DFT-PBEsol run on Sc₃C₂ (#164) finished: B0 = 72 GPa
PET-MAD-S 1.6 (machine-learned potential) run on Y₄Sn₅Ge (#12) finished: B0 = 62 GPa
DFT-HSE06 run on TiZnCd₂ (#123), same cell size and shape as TiZnIn₂ (remark: doubtful) finished: B0 = 75 GPa
MACE-MPA-0 (machine-learned potential) run on TaW3Cu2 (Cmmm) finished: B0 = 209 GPa